## LiNi4Cd8 (112) surface [I4/mmm, No. 139], NSP calculation
r2SCAN results
work function: 3.98 eV

## BaMg5Sn2 (130) surface [Immm, No. 71]
r2SCAN results
work function: 3.44 eV

## Hf2ZnN (010) surface [Cmcm, No. 63]
r2SCAN results
work function: 4.65 eV

## ordered Hf0.5Zr0.5N (210) surface [P4/mmm, No. 123]
PBEsol results
work function: 2.53 eV

## SrPt2Al2 (105) surface [I4/mmm, No. 139]
r2SCAN results
work function: 3.22 eV

## ZrCuGe2 (102) surface [P4/nmm, No. 129]
r2SCAN results
work function: 4.40 eV

## Y5Ge3 (10-12) surface [P63/mcm, No. 193]
r2SCAN results
work function: 3.40 eV

## YCu6Ge2 [P4/mmm], (112) surface
r2SCAN results
work function: 4.47 eV

## FeSbTe (100) surface [P21/c, No. 14]
r2SCAN results
work function: 4.68 eV

## Y2Ga7 (40-1) surface [C2/m, No. 12]
r2SCAN results
work function: 4.10 eV

## ZrCuSiAs (102) surface [P4/nmm, No. 129]
r2SCAN results
work function: 4.18 eV

## BaIrGa6 (101) surface [P4/mmm, No. 123]
r2SCAN results
work function: 2.99 eV

## Y2Mo3Si4 (30-2) surface [P21/c, No. 14]
r2SCAN results
work function: 3.71 eV

## TiW7 (113) surface [P4/mmm, No. 123]
r2SCAN results
work function: 4.42 eV

## V (411) surface [Im-3m, No. 229]
r2SCAN results
work function: 3.81 eV
experiment: V (Im-3m): work function = 4.12 eV (thermionic)

## MnPdGe (10-11) surface [P-62m, No. 189]
r2SCAN results
work function: 4.40 eV

## Nb2V (100) surface [I4/mmm, No. 139]
r2SCAN results
work function: 3.67 eV

## YZnGe (11-28) surface [P63/mmc, No. 194]
r2SCAN results
work function: 3.87 eV

## Ti3N2 [R-3c], (11-20) surface
r2SCAN results
work function: 3.36 eV

## Ta4Mo3Fe [Pmmm], (111) surface
r2SCAN results
work function: 4.35 eV

## TiNb3C4 (201) surface [Cmmm, No. 65]
r2SCAN results
work function: 3.63 eV

## PrPd2Si2 [I4/mmm], (103) surface
r2SCAN results
work function: 3.88 eV

## TbMnSi2 (061) surface [Cmcm, No. 63]
r2SCAN results
work function: 3.94 eV

## Hf4GaC2 (023) surface [Cmcm, No. 63]
r2SCAN results
work function: 3.65 eV